Calculations on Nb in Im-3m, no. 229 (fully relaxed (110)[001] shear deformation) with r²SCAN yield a length of the most stretched Nb–Nb bond at 0% shear strain of 2.861 Å, a length of the most stretched Nb–Nb bond at 1.4% shear strain of 2.876 Å and a length of the most stretched Nb–Nb bond at 2.4% shear strain of 2.884 Å.